Calculated properties

GW (G0W0@PBE) predicts that ZnO (F-43m) (+2% uniaxial strain along [001]) has a calculated band gap Eg of 1.78 eV. Experimentally, unstrained ZnO (zinc blende, F-43m) has a band gap of 3.27 eV. HSE06 gives magnesium oxide ((111) in-plane biaxial strain of -3.6%, no out-of-plane cell relaxation) a calculated band gap Eg of 7.11 eV. In the lab, unstrained MgO (rocksalt, Fm-3m) shows a band gap of 7.5 eV (direct). GW (G0W0@PBE) gives trigonal AlGaN2 (P3m1) ((0001)-plane biaxial strain: +3%) a calculated band gap Eg of 3.82 eV. PW91 gives aluminum nitride (at p = 10 GPa) a calculated band gap Eg of 4.59 eV. Experimentally, AlN (wurtzite, P63mc) at ambient pressure has a band gap of 6.2 eV (300 K, direct). LDA predicts that trigonal In3Pt2 (P-3m1) has a calculated band gap Eg of 0.00 eV. PBE0@PBE predicts that cubic calcium fluoride (Fm-3m) has a calculated band gap Eg of 10.30 eV. As measured, CaF2 (Fm-3m) has a band gap of 12.0 eV (approximate value). HSE06@PBE predicts that KAuF4 (I4/mcm) has a calculated band gap Eg of 4.59 eV. HSE06 gives cubic lithium sulfide a calculated band gap Eg of 4.67 eV.